DFT results

DFT-PBEsol predicts that ordered Cd0.5Zn0.5Se [R3m, no. 160] (+4.5% biaxial strain in the (0001) plane) has a lattice strain perpendicular to the (0001) planes of -3.312 %. rVV10 predicts that hexagonal GST-147 [P-3m1, no. 164] (+2% biaxial strain in the (0001) plane) has a lattice strain perpendicular to the (0001) planes of -2.121 %. PBE+D3(BJ) predicts that ZrTe2 [P-3m1] (+2% biaxial strain in the (0001) plane) has a lattice strain perpendicular to the (0001) planes of -0.846 %. DFT-PBE gives Al5Cr [P6_322, no. 182] (+0.75% biaxial strain in the (0001) plane) a lattice strain perpendicular to the (0001) planes of -0.326 %.